Computed values

r²SCAN run on cubic antiperovskite Ca3SbN finished: E_form = -1.30 eV/atom
r²SCAN run on Tl6IO12 (R-3) finished: E_form = -0.71 eV/atom
r²SCAN run on SrRh5P2 (Immm) finished: E_form = -0.77 eV/atom
r²SCAN+rVV10 run on Bi2OSe2 (P4/nmm) finished: E_form = -0.74 eV/atom